- 19H-carborundum: DFT-PBE conduction-band effective mass 0.40 m0 [experimental value: SiC (α, P63mc): electron mass 0.6 m_e (averaged effective mass)]
- cesium scandium double molybdate in P-3m1, +0.5% uniaxial strain along [1-100]: DFT-r2SCAN conduction-band effective mass 1.16 m0
- Y6ScInN8 in C2/m, +1% biaxial strain in the (001) plane: DFT-PBEsol conduction-band effective mass 0.28 m0
- h-boron nitride in P63/mmc, +1.5% uniaxial strain along [1-100]: DFT (LDA) conduction-band effective mass 0.53 m0
- ordered W0.75Mo0.25S2 in P-6m2, +0.75% shear strain between [1-100] and [0001]: DFT-PBEsol (remark: doubtful) conduction-band effective mass 0.53 m0
- GaAlO3 in R-3c, on the lattice of InAlO3: DFT-r2SCAN conduction-band effective mass 0.29 m0
- lanthanum orthoniobate in Cmmm, on the lattice of YNbO4: DFT-r2SCAN conduction-band effective mass 0.80 m0
- GeBi3SbTe7 in P3m1: DFT (LDA) (remark: doubtful: the gap is so narrow that the bands may be inverted) conduction-band effective mass 0.10 m0
- SrCaHf2O6 in Fm-3m: DFT-PBEsol conduction-band effective mass 0.48 m0
- MgZn4S4Se in R3m: AM05 conduction-band effective mass 0.18 m0
- scandium orthotantalate in Pc: TPSS conduction-band effective mass 1.24 m0
- Al2B2N3P in P-6m2: DFT (LDA) conduction-band effective mass 0.20 m0
- SnHfSi2O8 in P3m1: DFT-PBE conduction-band effective mass 1.01 m0
- CuBiCl4 in Cmmm: DFT-PBE (remark: doubtful) conduction-band effective mass 0.50 m0
- ordered Hf0.25Ti0.75O2 in C2/m, +1.5% uniaxial strain along [001]: optB86b-vdW (remark: doubtful) conduction-band effective mass 0.97 m0
- GaAl3N4 in P-43m, +1.8% shear strain between [001] and [110]: DFT-PBEsol conduction-band effective mass 0.44 m0
- ordered In0.4Ga0.6P in R3m: DFT (LDA) conduction-band effective mass 0.10 m0
- MgCu2SiSe4 in Pmn21, -4.5% uniaxial strain along [100]: DFT (LDA) conduction-band effective mass 0.11 m0
- SnGeO3 in C2/m, +0.75% biaxial strain in the (001) plane: rev-vdW-DF2 conduction-band effective mass 0.43 m0
- Ge5SSeTe3 in Cm, +1% uniaxial strain along [010]: DFT-PBE conduction-band effective mass 0.19 m0
- B6N5P in R32, at 2 GPa: optB88-vdW conduction-band effective mass 0.73 m0
- magnesium metatitanate in R-3, on the lattice of MnTiO3: DFT-PBE (remark: doubtful) conduction-band effective mass 3.61 m0
- zinc-blende tin monocarbide: DFT (LDA) conduction-band effective mass 0.08 m0
- HfGe2TiO8 in C2/m, -1% biaxial strain in the (010) plane: DFT-PBEsol conduction-band effective mass 0.47 m0
- ordered Ge0.75Si0.25O2 in C2, +0.8% biaxial strain in the (010) plane: DFT-r2SCAN conduction-band effective mass 0.51 m0
- Al7P3As2Sb2 in R3m: DFT (LDA) conduction-band effective mass 0.34 m0
- CdZnSSe in P3m1, on the lattice of HgZnSSe: DFT-PBEsol conduction-band effective mass 0.10 m0
- Ba3ZrTi2O9 in Pmm2, +1.2% biaxial strain in the (001) plane: DFT-PBE conduction-band effective mass 0.78 m0
- CuBiSCl2 in Cmcm, +2% uniaxial strain along [100]: DFT (LDA) conduction-band effective mass 0.36 m0
- WMoS2Se2, atomically thin sheet, +2.25% biaxial strain in its plane: PW91 conduction-band effective mass 0.37 m0
- ordered Ge2.5Si0.5N4 in R-3m: WC conduction-band effective mass 0.40 m0
- HfSSe in P3m1, -1.2% biaxial strain in the (0001) plane: PBE+D3(BJ) conduction-band effective mass 0.44 m0